First-principles data

Crystal; Space group; System; Theory; DOS near EF (about ±0.2 eV) [states/eV per atom]
tetragonal CuHf4P(101) surface; P4/mcc; 4.0-Å-thick slab; r²SCAN; 0.892